* hexagonal Ni3In2Ag (No. 191): AM05 average volume per atom 16.4 Å3/atom
* monoclinic CsZnInBr4Cl2 (No. 5): PBEsol static ε_r 7.9
* 1T-HfS2 (P-3m1), -1.5% uniaxial strain along [11-20]: GW (G0W0@LDA) calculated band gap 1.95 eV [measured: unstrained HfS2 (P-3m1): band gap 1.96 eV (indirect)]
* Ca2ScNbO6 (R-3): SevenNet-l3i5 (machine-learned potential) (remark: doubtful: the cell is unstable against strain in DFT) bulk modulus K 145 GPa